DFT results

## NbAu2Zn [#123]
r2SCAN meta-GGA results
states at Fermi level with spin-orbit coupling: 0.65 per eV per atom

## CaSnSiS4 [#11]
r2SCAN+rVV10 results
mean electron mass: 0.90 m_e

## RbRa2AtO6 [#148]
r2SCAN meta-GGA results
energy of formation: -1.7 eV/atom

## Y2Mn3Ge4 [#64]
r2SCAN meta-GGA results
nearest neighbours (Mn–Ge): 2.48 Å
nearest neighbours (Y–Ge): 3.01 Å